DFT results

LAK + Boltzmann transport with a constant relaxation time predicts that Hg (mercury) (space group R$\bar{3}$m, #166) (r2SCAN structure) (remark: the same calculation in r2SCAN missed its lab check on Hall coefficients for a constant mean free path; the lattice has imaginary phonons at 295 K in one or more functionals) has an ordinary weak-field Hall coefficient at 295 K (negative if electron-like) (field along a) of -0.849 ×10⁻¹⁰ m³/C, an ordinary weak-field Hall coefficient at 295 K (negative if electron-like) (field along c) of -0.933 ×10⁻¹⁰ m³/C and an ordinary weak-field Hall coefficient at 295 K (negative if electron-like) (averaged over directions) of -0.877 ×10⁻¹⁰ m³/C. r2SCAN with spin–orbit coupling + Boltzmann transport with a constant mean free path predicts that LuRhSn (space group P-62m) (r2SCAN structure) (remark: the same calculation in r2SCAN missed its lab check) has an ordinary weak-field Hall coefficient at 295 K (negative if electron-like) (field along a) of 1.03 ×10⁻¹⁰ m³/C, an ordinary weak-field Hall coefficient at 295 K (negative if electron-like) (field along c) of 7.43 ×10⁻¹⁰ m³/C and an ordinary weak-field Hall coefficient at 295 K (negative if electron-like) (averaged over directions) of 3.17 ×10⁻¹⁰ m³/C. r2SCAN with spin–orbit coupling + Boltzmann transport with a constant relaxation time gives Au$_{3}$Cd (space group Pm$\bar{3}$m, #221) (r2SCAN structure) (remark: the same calculation in r2SCAN missed its lab check on Hall coefficients for a constant mean free path) an ordinary weak-field Hall coefficient at 295 K (negative if electron-like) of -0.257 ×10⁻¹⁰ m³/C. r2SCAN with spin–orbit coupling + Boltzmann transport with a constant mean free path gives LaZn5 (space group P6/mmm) (r2SCAN structure) (remark: the same calculation in r2SCAN missed its lab check) an ordinary weak-field Hall coefficient at 295 K (negative if electron-like) (field along a) of 1.52 ×10⁻¹⁰ m³/C, an ordinary weak-field Hall coefficient at 295 K (negative if electron-like) (field along c) of 6.18 ×10⁻¹⁰ m³/C and an ordinary weak-field Hall coefficient at 295 K (negative if electron-like) (averaged over directions) of 3.07 ×10⁻¹⁰ m³/C. PBEsol + Boltzmann transport with a constant relaxation time predicts that Bi2Te3-type In2Te3 (space group R-3m) (r2SCAN structure) (remark: the same calculation in r2SCAN missed its lab check on Hall coefficients for a constant mean free path; without dispersion, so weakly bound layers or chains may lie too far apart; so anisotropic that a polycrystal's value can lie far from the mean) has an ordinary weak-field Hall coefficient at 295 K (negative if electron-like) (field along a) of -28.7 ×10⁻¹⁰ m³/C, an ordinary weak-field Hall coefficient at 295 K (negative if electron-like) (field along c) of -33.5 ×10⁻¹⁰ m³/C and an ordinary weak-field Hall coefficient at 295 K (negative if electron-like) (averaged over directions) of -30.3 ×10⁻¹⁰ m³/C. r2SCAN with spin–orbit coupling + Boltzmann transport with a constant relaxation time gives Mg3Au (space group P63/mmc) (r2SCAN structure) (remark: the same calculation in r2SCAN missed its lab check on Hall coefficients for a constant mean free path) an ordinary weak-field Hall coefficient at 295 K (negative if electron-like) (field along a) of 1.87 ×10⁻¹⁰ m³/C, an ordinary weak-field Hall coefficient at 295 K (negative if electron-like) (field along c) of 2.20 ×10⁻¹⁰ m³/C and an ordinary weak-field Hall coefficient at 295 K (negative if electron-like) (averaged over directions) of 1.98 ×10⁻¹⁰ m³/C. HSE06 + Boltzmann transport with a constant mean free path gives Ta$_{6}$S (space group P$\bar{1}$, #2) (r2SCAN structure, axes a < c < b) (remark: the same calculation in r2SCAN missed its lab check; the mean Hall coefficient's sign depends on the scattering that is assumed) an ordinary weak-field Hall coefficient at 295 K (negative if electron-like) (averaged over directions) of 3.97 ×10⁻¹⁰ m³/C. r2SCAN + Boltzmann transport with a constant relaxation time gives Nb$_{5}$Si$_{3}$B (space group P6$_{3}$/mcm, #193) (r2SCAN structure) (remark: this method missed its lab check on Hall coefficients for a constant mean free path; the mean Hall coefficient's sign depends on the scattering that is assumed) an ordinary weak-field Hall coefficient at 295 K (negative if electron-like) (field along a) of -5.53 ×10⁻¹⁰ m³/C, an ordinary weak-field Hall coefficient at 295 K (negative if electron-like) (field along c) of 1.78 ×10⁻¹⁰ m³/C and an ordinary weak-field Hall coefficient at 295 K (negative if electron-like) (averaged over directions) of -3.09 ×10⁻¹⁰ m³/C. r2SCAN + Boltzmann transport with a constant relaxation time gives beta-MoGe2 (space group I4/mmm) (r2SCAN structure) (remark: this method missed its lab check on Hall coefficients for a constant mean free path; the mean Hall coefficient's sign depends on the scattering that is assumed) an ordinary weak-field Hall coefficient at 295 K (negative if electron-like) (field along a) of -7.38 ×10⁻¹⁰ m³/C, an ordinary weak-field Hall coefficient at 295 K (negative if electron-like) (field along c) of 56.2 ×10⁻¹⁰ m³/C and an ordinary weak-field Hall coefficient at 295 K (negative if electron-like) (averaged over directions) of 13.8 ×10⁻¹⁰ m³/C. r2SCAN + Boltzmann transport with electron-phonon scattering gives AlB2-type yttrium diboride (remark: this method missed its lab check on Hall coefficients for a constant mean free path; the functionals disagree on the Hall coefficient's sign) an ordinary weak-field Hall coefficient at 295 K (negative if electron-like) (field along a) of 0.730 ×10⁻¹⁰ m³/C, an ordinary weak-field Hall coefficient at 295 K (negative if electron-like) (field along c) of -1.48 ×10⁻¹⁰ m³/C and an ordinary weak-field Hall coefficient at 295 K (negative if electron-like) (averaged over directions) of -0.007 ×10⁻¹⁰ m³/C. HSE06 + Boltzmann transport with a constant relaxation time predicts that Mo2SbS2 (space group P21/m) (r2SCAN structure, axes b < a < c) (remark: the same calculation in r2SCAN missed its lab check on Hall coefficients for a constant mean free path; so anisotropic that a polycrystal's value can lie far from the mean) has an ordinary weak-field Hall coefficient at 295 K (negative if electron-like) (averaged over directions) of 2.36 ×10⁻¹⁰ m³/C. r2SCAN with spin–orbit coupling + Boltzmann transport with a constant mean free path predicts that ZrVP (space group Pnma, #62) (r2SCAN structure, axes b < a < c) (remark: the same calculation in r2SCAN missed its lab check; the mean Hall coefficient's sign depends on the scattering that is assumed) has an ordinary weak-field Hall coefficient at 295 K (negative if electron-like) (field along a) of 3.25 ×10⁻¹⁰ m³/C, an ordinary weak-field Hall coefficient at 295 K (negative if electron-like) (field along b) of 2.12 ×10⁻¹⁰ m³/C, an ordinary weak-field Hall coefficient at 295 K (negative if electron-like) (field along c) of -5.25 ×10⁻¹⁰ m³/C and an ordinary weak-field Hall coefficient at 295 K (negative if electron-like) (averaged over directions) of 0.040 ×10⁻¹⁰ m³/C.